Computed values

Crystal	Symmetry	Functional	V/N [Å^3/atom]
La4Ge2Bi	I-42d	DFT (r2SCAN)	31.3
Y3AsSe2	Immm	DFT (r2SCAN)	24.2
C12H8CdCl2N2	C2/c	r²SCAN+rVV10	11.7
La3Cu2AmO8	P4mm	DFT (r2SCAN)	13.9